{"formula": "diamond cubic silicon", "sg": "Fd-3m, cubic", "case": "In substitutional paired with a B substitutional, net spin moment: 0 μB for charge 0, 1 μB for charge -1", "xc": "DFT-HSE06", "remark": "the spin is unsure", "transition level above valence band (0/-1) [eV]": 0.24, "transition level below conduction band (0/-1) [eV]": 0.90}
{"formula": "gas-phase reaction TaEt5 → TaHEt4 + C2H4", "xc": "transition-state theory on ωB97M-V", "remark": "not checked against measurements; the saddle lies below the separated products", "log10 of the high-pressure rate constant in s⁻¹ (200 °C)": 2.1, "log10 of the high-pressure rate constant in s⁻¹ (300 °C)": 3.9, "log10 of the high-pressure rate constant in s⁻¹ (400 °C)": 5.3}
{"formula": "isolated slab with 8 metal-atom layers built from bulk P21/c ZrO2 in the (110) orientation", "case": "3 O replaced by NH on each surface per 39 Å² cell", "xc": "r2SCAN+rVV10", "remark": "not checked against measurements", "mean bond length in cation layer 1 (counted from the surface, mean of both faces) [Å]": 2.100, "mean bond length in cation layer 2 (counted from the surface, mean of both faces) [Å]": 2.174, "mean bond length in cation layer 3 (counted from the surface, mean of both faces) [Å]": 2.148, "mean bond length in cation layer 4 (counted from the surface, mean of both faces) [Å]": 2.142}
{"formula": "gaseous WOF4(NHMe2)", "xc": "PBE0-D3(BJ)", "W-O distance (centre to ligand) [Å]": 1.679, "W-F distance (centre to ligand) [Å]": 1.864, "W-N distance (centre to ligand) [Å]": 2.424, "intrinsic atomic orbital charge on the central W [e]": 2.24, "Bader charge on the central W [e]": 3.30}
{"formula": "amorphous In-Ga-Zn oxide (In:Ga:Zn = 1:3:2)", "case": "Zn atom (bonded to 4 O at 1.90 to 2.07 Å), defect-free, quenched sample 4", "xc": "LAK on r2SCAN geometries", "remark": "such values missed their lab check; a learned potential made the glass", "quadrupole coupling C_Q of ⁶⁷Zn [MHz]": 19.1}
{"formula": "amorphous In-Ga-Zn-O (In:Ga:Zn = 2:1:1)", "case": "In atom (bonded to 6 O at 2.07 to 2.63 Å), quenched sample no. 5, free of defects", "xc": "DFT-r2SCAN", "remark": "such values missed their lab check, which had only other elements; a learned potential made the glass", "quadrupole coupling C_Q of ¹¹⁵In [MHz]": -226, "field-gradient asymmetry η": 0.53}
{"formula": "decomposition of SiHF3* into SiF3* and H* over Si/Ti-terminated TiSi2(131) in the C54 phase (lattice constants ordered a < b < c)", "xc": "RPBE//rev-vdW-DF2", "remark": "no saddle, as the path falls straight to the products", "energy of the proposed path's top above the adsorbed reactant [eV]": 0.01, "energy of the proposed path's top relative to the gas-phase reactant [eV]": -0.45}
{"formula": "the gas-phase dissociative electron attachment e⁻ + ZrCpMe → ZrMe + Cp⁻", "xc": "B2GP-PLYP-D3(BJ)//ωB97X-D3(BJ)", "remark": "not checked against measurements; a ground state's spin is unsure; spin-contaminated", "thermochemical threshold energy at 0 K [eV]": 2.91}
{"formula": "alpha-alumina", "sg": "R-3c, rhombohedral", "case": "Ru-on-Al substitution, net spin moment: 0 μB for charge -1, 1 μB for charge -2", "xc": "DFT-HSE06", "remark": "one charge is never the lowest (negative U); such values missed their lab check", "relaxation energy (charge -1, from the geometry of charge -2) [eV]": 1.71, "Huang Rhys factor (charge -1, from the geometry of charge -2)": 24, "effective phonon energy (charge -1, along the -1/-2 configuration coordinate) [meV]": 65, "effective phonon energy (charge -2, along the -1/-2 configuration coordinate) [meV]": 58, "emission width at 0 K (hole capture at charge -2) [eV]": 0.81}
{"formula": "thermal ALD of CoSi2 on Si-terminated CoSi2(111) using Co(iPr-amd)2 followed by SiH2I2", "case": "doses: 10 Pa for 2 s then 100 Pa for 10 s, with 5 s purges, iPr-amd: N,N'-diisopropylacetamidinate", "xc": "a mean-field microkinetic model on r2SCAN+rVV10//rev-vdW-DF2 (worse than guessing on published processes)", "remark": "this model missed its lab check; growth from the precursor alone may be false; the precursor already loosens a ligand as it lands; the model has no sink for the precursor's carbon, so any that stays limits growth; the precursor may be bound too weakly, as this method favours another spin; saturation is unsure, as dense layers rebuild the surface; no growth of CoSi2, with solid C favoured; that may be false, as this functional puts deposition too far uphill", "net Co growth per cycle (200 °C) [atoms/nm²]": 0.00, "net Si growth per cycle (200 °C) [atoms/nm²]": 0.00}
{"formula": "reaction GeH2Cl2⁺(g) → GeH2Cl⁺(g) + Cl(g)", "xc": "ωB97M-V//ωB97X-D3(BJ)", "remark": "not checked against measurements", "dissociation energy at 0 K [eV]": 1.11}
{"formula": "In-Ga-O in the amorphous phase (In:Ga at. ratio 3:1)", "case": "In atom (bonded to 6 O; 3.84 Å from the defect) at interstitial H (charge +1; as a hydroxyl; nearest metals Ga at 2.4 Å, In at 2.5 Å, Ga at 2.5 Å, In at 2.6 Å and In at 3.3 Å)", "xc": "DFT-r2SCAN", "remark": "not checked against measurements; a learned potential made the glass; without the cell's charged background, about 0.2 eV higher per unit of positive charge; with the core hole its sign may differ", "initial-state In 1s binding-energy shift (relative to its element's mean in the defect-free film) [eV]": -0.49, "initial-state In 1s binding-energy shift (relative to the same atom without the defect) [eV]": 0.06}
{"formula": "non-crystalline HfO2 with 6.7 surface OH groups per square nanometer", "case": "reaction O-H* + Hf(NMe2)4 → O-Hf(NMe2)3* + HNMe2 (Hf(NMe2)4 = tetrakis(dimethylamido)hafnium) at a full inhibitor layer of pivalic acid (bound by tBuCOOH + OH* → C5H9O2* + H2O; 3.3 per nm²), less one molecule per cell,, supercell area 1.19 nm², p_gas = 10 Pa", "xc": "transition-state theory on ωB97M-V//r2SCAN+rVV10", "remark": "not checked against measurements; one patch of a glass that a learned potential made; with estimated vibrations", "Arrhenius activation energy of the reaction from the adsorbed state (250 °C) [eV]": 0.91, "log10 of the rate constant of the reaction from the adsorbed state in s⁻¹ (250 °C)": -0.9, "log10 of the reverse rate constant in s⁻¹ (250 °C)": 7.5, "log10 of the reaction probability per collision (250 °C)": -9.7}
{"formula": "hexagonal wurtzite Al0.75Sc0.25N having Ca on 18.8% of its cation sites and compensating vacancies on 6.25% of its N sites", "case": "no applied stress, one SQS realization with cell contents Al27Sc12Ca9N45", "xc": "r2SCAN+rVV10", "remark": "this method missed its lab check", "electromechanical coupling kt² [%]": 23.6}
{"formula": "germanium-I", "case": "interstitial As atom, net charge -1 per defect, number density 1 x 10^20/cm^3, scattering by free charge carriers excluded", "xc": "r2SCAN + T-matrix and Boltzmann transport", "remark": "this method missed its lab check on dopants that give free carriers; rough, as an atom is too loosely held to be harmonic", "mean phonon-defect scattering rate (0.5 THz) [ns⁻¹]": 0.13, "mean phonon-defect scattering rate (1 THz) [ns⁻¹]": 5.3, "mean phonon-defect scattering rate (1.5 THz) [ns⁻¹]": 29, "mean phonon-defect scattering rate (2 THz) [ns⁻¹]": 120, "mean phonon-defect scattering rate (3 THz) [ns⁻¹]": 92, "mean phonon-defect scattering rate (4 THz) [ns⁻¹]": 35}
{"formula": "quartz (silica)", "sg": "P3_221, trigonal", "case": "Ge-on-Si substitution paired with a F-on-O substitution, q = 0, S = 1/2, approximately C1 symmetry", "xc": "PBEsol on HSE06 geometries", "net spin on all the F atoms [electrons]": 0.00, "net spin on all the Ge atoms [electrons]": 0.50, "net spin on all the O atoms [electrons]": 0.48, "net spin on all the Si atoms [electrons]": 0.02}
{"formula": "gas-phase reaction HfI4 + Si(NH2)4 → Hf(NH2)I3 + SiI(NH2)3", "case": "second reactant: a molecular model of an amino group; surface modeled: silicon nitride", "xc": "ωB97M-V//ωB97X-D3(BJ)", "remark": "another of the model's groups binds in the highest saddle, which may lie too low", "Eckart tunneling factor at the highest transition state (100 °C)": 1, "Eckart tunneling factor at the highest transition state (200 °C)": 1, "Eckart tunneling factor at the highest transition state (300 °C)": 1, "Eckart tunneling factor at the highest transition state (400 °C)": 1}
{"formula": "cubic scandium oxide", "sg": "Ia-3, cubic", "case": "In-on-Sc substitution, site 8a, first coordination shell 6 × O, average site–O distance 2.12 Å", "xc": "DFT-r2SCAN", "remark": "this charge state isn't settled", "distance from the In atom to its nearest neighbour, O (charge +1) [Å]": 2.15, "displacement of the In atom from the lattice site (charge +1) [Å]": 0.04}
{"formula": "O interstitial in amorphous In-Zn-O (In:Zn = 1:1)", "case": "at a site where it rests at charge 0 as a peroxide ion, with O bonded to Zn at 2.16 Å, In at 2.18 Å, In at 2.30 Å, and O bonded to Zn at 2.16 Å, In at 2.16 Å, In at 2.39 Å", "xc": "DD-PBE0", "remark": "a learned potential made the glass; not checked against measurements, and a related check on crystals missed; a single hole may be bound too weakly; one site in one model; a lower form of another sort isn't counted", "effective correlation energy U [eV]": -1.18}
{"formula": "decomposition of surface-bound NH3 to surface-bound NH2 and H on Ir(111) with 13.6 coadsorbed F atoms per nm²", "case": "in-plane cell area 1.03 nm²", "xc": "harmonic transition-state theory on r2SCAN+rVV10//rev-vdW-DF2", "remark": "the same calculation in rev-vdW-DF2 missed its lab check on clean surfaces' barriers", "log10 of the forward rate constant in s⁻¹ (200 °C)": -10.1, "log10 of the forward rate constant in s⁻¹ (300 °C)": -6.0, "log10 of the forward rate constant in s⁻¹ (400 °C)": -3.1, "log10 of the backward rate constant in s⁻¹ (300 °C, per site at unit coverages)": 5.8}
{"formula": "InGaZnO4 quenched into the amorphous state at 270 K ps⁻¹", "case": "Ga atom (bonded to 5 O; to 4 O without the defect; 2.95 Å from the defect) at interstitial H (charge -1; as a hydroxyl; nearest metals Zn at 2.6 Å, In at 2.7 Å, In at 2.7 Å, In at 2.7 Å and In at 2.9 Å)", "xc": "DFT-r2SCAN", "remark": "such values missed their lab check; a learned potential made the glass; it may ionize in a larger cell; metals trap two of the electrons, and in HSE06 such forms are almost never as stable as charge +1; the sign means little, as η is near 1", "quadrupole coupling C_Q of ⁷¹Ga [MHz]": -15.9, "field-gradient asymmetry η": 0.95}
{"formula": "RuF3 on CsCl-structured RuSi(110), mixed Ru/Si termination", "xc": "RPBE//rev-vdW-DF2", "remark": "the same calculation in rev-vdW-DF2 missed its lab check", "adsorption energy (negative if bound) [eV]": -2.70, "formation energy (against Ru(s), HF(g) and H2(g)) [eV]": 1.07}
{"formula": "4H-silicon carbide", "sg": "P6_3mc, hexagonal", "case": "missing Si atom paired with a missing C atom, 4H stacking, Q = 0 e, electron spin 1, lattice positions Si (hexagonal) and C (quasi-cubic), symmetry ≈ Cs", "xc": "DFT-HSE06", "remark": "the ground state is unsure", "net spin on all the C atoms [electrons]": 1.89, "net spin on all the Si atoms [electrons]": 0.11}
{"formula": "amorphous Si3N4 with NH2 and NH surface densities of 4.3 and 4.3 nm⁻², respectively", "case": "surface Si atom (bonded to 3 N, and to N of the adsorbate; 1.3 Å below the adsorbate-free surface's top heavy atom) beside intact adsorbed Ti(NMe2)4, coverage 0.86 × 10¹⁴ cm⁻²", "xc": "r2SCAN ΔSCF on r2SCAN+rVV10 geometries", "remark": "its lab check passed, but had no case like this; one small patch, and a learned potential made the glass; the surface is metastable, as it has a lower form; partly dissociated, with a bond stretched by over 18%; a bond of the surface opens", "core-level Si 2p3/2 binding energy (from the vacuum level of the adsorbate-free surface, calibrated to one measured line) [eV]": 105.96, "core-level Si 2p3/2 binding-energy shift (relative to the substrate's own line) [eV]": 0.73, "initial-state part of the Si 2p3/2 shift (relative to the substrate's own line) [eV]": 0.68, "final-state (screening) part of the Si 2p3/2 shift (relative to the substrate's own line) [eV]": 0.05}
{"formula": "zinc blende SiGe", "case": "interstitial C atom, an ordered alloy, charge 0, C2v symmetry, local vibrational mode: the 2nd highest of 3, mainly a stretch of Ge-C", "xc": "HSE06 at r2SCAN's lattice", "harmonic wavenumber (64-site cell, one k-point) [cm-1]": 791}
{"formula": "bare cubic TaN(100), distorted", "case": "surface Ta atom (bonded to 5 N, and to F of the adsorbate; 0.5 Å below the adsorbate-free surface's top heavy atom; one of 2 alike) beside reacted F2 (split into 2 × F (on Ta)), coverage 0.65 per nm²", "xc": "r2SCAN ΔSCF on r2SCAN+rVV10 geometries", "remark": "its lab check passed, but had no case like this; the thin slab distorts; the surface is metastable, as it has a lower form; the slab is probably too thin, so it may be 0.4 eV off; other products may be lower", "core-level Ta 4f7/2 binding-energy shift (relative to the substrate's own line) [eV]": 0.31, "initial-state part of the Ta 4f7/2 shift (relative to the substrate's own line) [eV]": 0.11, "final-state (screening) part of the Ta 4f7/2 shift (relative to the substrate's own line) [eV]": 0.20}
{"formula": "decomposition of adsorbed Al(N(CH3)2)Cl2 to adsorbed Al(N(CH3)2)Cl and an adsorbed chlorine atom on the aluminum-terminated (110) surface of γ-TiAl", "xc": "optB88-vdW//rev-vdW-DF2", "remark": "the same calculation in rev-vdW-DF2 missed its lab check", "activation barrier from the adsorbed reactant [eV]": 0.26, "energy of the transition state relative to the gas-phase reactant [eV]": -2.20}
{"formula": "clean Mo(110)", "case": "ordered monolayer of the thiol C6H5F9S (R-SH → RS* + ½ H2, R = 1H,1H,2H,2H-perfluorohexyl), 2.86 molecules per square nanometre, with 1 in the computational cell", "xc": "rev-vdW-DF2", "number of gauche bonds in the tails [per cell]": 0, "mean number of bonds to the surface [per molecule]": 3, "mean bond length from the molecule's S to the surface's Mo [Å]": 2.47}
{"formula": "wet chemical oxidation of the Si-Si bond of Si(SiH3)F2-SiH3 (Si cluster model) with aqueous Br2", "case": "one-step oxidation pathway at c_etchant = 1 M, model with 3 additional explicit H₂O", "xc": "PBE0-D3(BJ)/SMD//B3LYP-D4", "remark": "this method missed its lab check", "Gibbs energy of the reactant complex relative to the separated reactants (25 °C) [kJ/mol]": 28.3, "Gibbs energy of the transition state relative to the separated reactants (Si-O forms, Si-Br forms, Si-Si breaks, Br-Br breaks and H transfer, 25 °C) [kJ/mol]": 72.7, "Gibbs energy of the product complex relative to the separated reactants (25 °C) [kJ/mol]": -310.2}
{"formula": "gas-phase addition of CH3OH to MoOF4 to form Mo(CH3O)(OH)F4", "xc": "PW6B95-D3(BJ)//ωB97X-D3(BJ) (ωB97X-V for some structures)", "remark": "not checked against measurements", "activation enthalpy at 298 K (from separated reactants, singlet path) [kJ/mol]": 78.0}
{"formula": "the reaction cyclo[C(CH2CH2)CHCHCHCH]* → cyclo[C(CHCH2)CHCHCHCH]* + H* on Ru(10-11)", "xc": "RPBE//rev-vdW-DF2", "remark": "not checked against measurements", "reaction energy (each species adsorbed separately) [eV]": -0.65}
{"formula": "transition state for diffusion of F into the Si-terminated tetragonal MoSi2(112) surface", "case": "1.2 F/nm², most stable surface site ↔ most stable subsurface site within the top 2.15 Å", "xc": "rev-vdW-DF2", "remark": "the saddle leads to a state with a displaced host atom", "largest displacement of a host atom [Å]": 2.86, "strain energy of the host lattice [eV]": 3.00}